DFT results

When a Zn atom (bonded to 4 O; 3.01 Å from the defect) at an O vacancy holding two H (charge 0; as one H on metal and a hydroxyl; the missing O was bonded to 3 In; nearest metals In at 2.0 Å, In at 2.1 Å, In at 2.3 Å, Zn at 3.0 Å and Zn at 3.2 Å) in a-InGaZnO4 is calculated with r2SCAN meta-GGA (remark: such values missed their lab check; a learned potential made the glass; it may ionize in a larger cell; includes a lasting rearrangement of the glass), the ⁶⁷Zn NQCC (C_Q) is 29.5 MHz and the quadrupolar asymmetry is 0.51.